According to HSE06 hybrid DFT, Re5Al (Cmmm) (remark: doubtful: it includes the strain energy of another functional's geometry) has a formation energy of 0.0 eV/atom.

According to GGA-PBEsol, Cu5Ag3 (Cm) has a formation energy of 0.1 eV/atom.

According to r2SCAN meta-GGA, AuBaSeF (P4/nmm) has a formation energy of -2.1 eV/atom.

At the PET-OMat-S (machine-learned potential) level, ZnRh4Sc2Ge (R-3m) shows a formation energy of -0.8 eV/atom.

According to GGA-PBEsol, La2NiCuSi4 (Amm2) has a formation energy of -0.8 eV/atom.

At the MS0 level, AlCr3N2 (P6_3/mmc) (remark: doubtful: it includes the strain energy of another functional's geometry) shows a formation energy of -0.4 eV/atom.

According to SevenNet-l3i5 (machine-learned potential), Ni5GeSi (P4/mmm) has a formation energy of -0.4 eV/atom.

At the r2SCAN meta-GGA level, Ba3Ce4O9 (R3) (remark: doubtful: it includes the strain energy of another functional's geometry) shows a formation energy of -3.4 eV/atom.

At the rVV10 level, Re2Ta2S3Te5 (P3m1) shows a formation energy of -0.2 eV/atom.

According to r2SCAN meta-GGA, Tl2Pt3SeS (R3m) (remark: doubtful: it relaxed to a cell whose proportions differ from the given one's by over 8%) has a formation energy of -0.3 eV/atom.

According to DFT-LDA, Nb2Na2Se3Te (P3m1) has a formation energy of -1.0 eV/atom.

At the optPBE-vdW level, MoCr4Ga (F-43m) shows a formation energy of 0.0 eV/atom.

At the r2SCAN meta-GGA level, CuCo9WNb (R3m) shows a formation energy of 0.1 eV/atom.

At the r2SCAN+rVV10 level, W2Se3I2Br2 (P1) shows a formation energy of -0.2 eV/atom.

At the DFT-LDA level, Ni3MnS4 (P-43m) shows a formation energy of -0.7 eV/atom.

At the GGA-PBEsol level, Al3GaP3Sb (R3m) shows a formation energy of -0.4 eV/atom.

At the r2SCAN meta-GGA level, Al5CdIr6 (Cmmm) shows a formation energy of -0.8 eV/atom.

According to OFR2, AlAgCu4Co2 (Pmm2) (remark: doubtful: it includes the strain energy of another functional's geometry) has a formation energy of 0.1 eV/atom.

According to WC, BaSn2Te3 (P-3m1) (P3m1 order with 33% unlike pairs) (remark: doubtful: it includes the strain energy of another functional's geometry) has a formation energy of -0.7 eV/atom.

According to HSE06 hybrid DFT, YLaNa2Se4 (P2/m) has a formation energy of -1.9 eV/atom.

According to MACE-MPA-0 (machine-learned potential), ψ-In2Au3 has a formation energy of -0.2 eV/atom.

According to GGA-PBEsol, CdNiCu4 (P4/mmm) has a formation energy of 0.1 eV/atom.

According to r2SCAN meta-GGA, ZrHf3O8 (Cc) has a formation energy of -3.8 eV/atom.

At the r2SCAN meta-GGA level, CdZr2C (P6_3/mmc) shows a formation energy of -0.7 eV/atom.

According to GGA-PBEsol, ZnCd2Mg3S6 (P3m1) has a formation energy of -1.0 eV/atom.

At the WC level, Cd3Sn3STe5 (Cm) shows a formation energy of -0.3 eV/atom.

At the PET-OMat-S (machine-learned potential) level, Ir2Zr3Si4 (C2/m) shows a formation energy of -0.9 eV/atom.

At the vdW-DF3-opt1 level, Sn2SeTe (Pmn21) shows a formation energy of -0.4 eV/atom.

At the r2SCAN meta-GGA level, Al2In3As4Sb (R3m) shows a formation energy of -0.4 eV/atom.

At the GGA-PBEsol level, Ag3I2ClBr6 (C2/m) shows a formation energy of -0.3 eV/atom.

At the DFT-LDA level, PtYP (P-6m2) (remark: doubtful: it includes the strain energy of another functional's geometry) shows a formation energy of -1.4 eV/atom.

At the r2SCAN meta-GGA level, In5IrHf (P4/mmm) shows a formation energy of -0.2 eV/atom.